Computed values

bare Ge(100), with buckled dimers (p(2×2)), reaction SiHCl3 → SiHCl2* + Cl*, 1.28 nm² cell | r²SCAN+rVV10 | bond distance of the new Si-Ge bond in the final state 2.37 Å | bond distance of the new Cl-Ge bond in the final state 2.20 Å
H/Si(110) surface, H-covered everywhere but the reaction site, reaction SiH4(g) → SiH3* + H* (dissociative adsorption; SiH3 goes to the Ge atom and H to the Si atom) at two bonded surface atoms (bare Si and bare Ge), A = 1.25 nm² per surface cell | r²SCAN+rVV10 | product-state bond length of the newly formed Si–Ge bond 2.39 Å | product-state bond length of the newly formed H–Si bond 1.50 Å